First-principles data

VCr2S6 (space group P-31m)
functional: r²SCAN+rVV10
remark: doubtful: the cell and its end members may not have kept one structure
excess enthalpy over a mechanical mixture of P-3m1 VS2 and P-3m1 CrS2: -2.372 meV/atom